compound; space group; theory; remark; energy of mixing from Te3As4 and Te3P4 in the R-3m structure [meV/atom]
As7PTe6; Pm, #6; r²SCAN+D3(BJ); doubtful: it includes the strain energy of another functional's geometry; -0.329